{"formula": "Al(CH3)2Cl* → Al(CH3)Cl* + CH3* on the Al/Ni-terminated NiAl(110) surface with 1.2 iPr-dad nm⁻² preadsorbed", "case": "1.64 nm² cell, iPr-dad: 1,4-diisopropyl-1,4-diazabutadiene", "xc": "rev-vdW-DF2", "r(Al···C) of the scissile bond in the transition structure [Å]": 2.86, "ν_imag of the transition state (magnitude, slab frozen) [1/cm]": 67, "net QTAIM charge on the adsorbate in the transition state [e]": -0.01, "zero-point energy correction to the forward activation energy [eV]": -0.02}